AlB2InN4 (space group P3m1, #156) by MACE-MPA-0 (machine-learned potential) → formation energy -0.44 eV atom⁻¹
intermetallic Ni2In (space group Pnma, #62) by r²SCAN → formation energy -0.06 eV atom⁻¹
In2Si2O7 (space group C2/m) by SevenNet-l3i5 (machine-learned potential) → formation energy -2.25 eV atom⁻¹
BaCuFSe (space group P4/nmm, #129) by GGA-PBEsol → formation energy -2.04 eV atom⁻¹
intermetallic Pd5RhCo10 (space group C222, #21) by PET-OMat-S (machine-learned potential) → formation energy 0.07 eV atom⁻¹
B2CaSe6Sr2 (space group C2/m, #12) by HSE → formation energy -1.20 eV atom⁻¹
Cd2GeO4 (space group I4/mmm, #139) by GGA-PBEsol → formation energy -1.18 eV atom⁻¹
BrHf2IN2 (space group Pmm2, #25) by HSE06+D3(BJ) → formation energy -1.90 eV atom⁻¹
calcium tin copper oxide CaSn2Cu3O6 (space group P4mm, #99) by LDA → formation energy -1.32 eV atom⁻¹
Sb4S3Se2Te (space group P3m1) by r2SCAN+D3(BJ) (remark: doubtful: it includes the strain energy of another functional's geometry) → formation energy -0.25 eV atom⁻¹
NbTe3 (space group P21/m) by TM (remark: doubtful: it includes the strain energy of another functional's geometry) → formation energy -0.39 eV atom⁻¹
Ca2CO4 (space group Pnma) by GGA-PBEsol → formation energy -2.44 eV atom⁻¹
As4GaIn4P (space group Imm2, #44) by r²SCAN → formation energy -0.39 eV atom⁻¹
intermetallic Au15AgSn4 (space group P4/mmm, #123) by GGA-PBEsol → formation energy -0.03 eV atom⁻¹
Nb2CuAl3 (space group R-3m) by MACE-MPA-0 (machine-learned potential) → formation energy -0.39 eV atom⁻¹
gold antimonide AuSb4 (space group I41/a, #88) by SCAN+rVV10 (remark: doubtful: it includes the strain energy of another functional's geometry) → formation energy 0.14 eV atom⁻¹
CdCu2GeS2Te2 (space group Fmm2, #42) by LDA (remark: doubtful: it includes the strain energy of another functional's geometry) → formation energy -0.25 eV atom⁻¹
Ba4O7SW2 (space group C2/m, #12) by mBEEF (remark: doubtful: it includes the strain energy of another functional's geometry) → formation energy -2.35 eV atom⁻¹
intermetallic UPd2Al3 (space group P6/mmm, #191) by r²SCAN (remark: not the ground state) → formation energy -0.73 eV atom⁻¹
Au3C6KN6Pd (space group P312, #149) by r²SCAN (remark: doubtful: a missing or small moment may come from starting with too little spin, or none) → formation energy 0.26 eV atom⁻¹
In2CaGe (space group Fm-3m) by HSE → formation energy -0.09 eV atom⁻¹
Hf3Sn2 (space group P4/mbm) by optB86b-vdW → formation energy -0.35 eV atom⁻¹
RuCo4Ir3 (space group Pmmm) by GGA-PBEsol → formation energy 0.05 eV atom⁻¹
Y2CoMnO6 (space group R-3) by HSE (remark: doubtful: it includes the strain energy of another functional's geometry) → formation energy -2.58 eV atom⁻¹